DFT results

## OsAl in Pm-3m, Sc migration by the vacancy mechanism, starting from Sc on Os's site and a vacancy of Os, whose lowest pair has Sc moved to Al's site
optB86b-vdW on r²SCAN geometries results
remark: the same calculation in r2SCAN missed its lab check; an upper bound
E$_{a}$ for diffusion at constant c$_{v}$: 2.62 eV

## O vacancy with Mg in place of Hf beside it near the interface of monoclinic HfO2(001) on amorphous SiO2, 0.7 Å into the monoclinic HfO2 from interface 1
hybrid DFT (HSE06) results
remark: one site in one model; this method missed its lab check
isotropic HFCC (177Hf) of the atom with the largest spin population, charge state -1: 571.3 MHz

## Σ3 (112)[1-10] symmetric tilt grain-boundary diffusion of the substitutional Cl–vacancy pair, vacancy on Rh sites, in CsCl-type RhAl
DFT (PBEsol) results
remark: not checked against measurements; a path might leave an antisite behind
energy barrier to migration along [11-1]: 4.48 eV
migration barrier along the easiest direction, referenced to bulk: 0.55 eV
migration barrier in the easiest direction minus the bulk's, plus the segregation energy: -1.04 eV

## wurtzite AlN with Ga on 8.33% of the cation sites and La on 8.33% of the cation sites, stress-free, one quasi-random Al40Ga4La4N48 cell, uniform polarization reversal through the layered hexagonal structure
r²SCAN+rVV10 results
remark: not checked against measurements
activation barrier for ferroelectric switching: 302.2 meV per formula unit
E$_{reversed}$ − E$_{initial}$ (dopants fixed in place): 4.6 meV per formula unit
P$_{s}$ = ΔP/2 along the c axis: 127.8 μC/cm²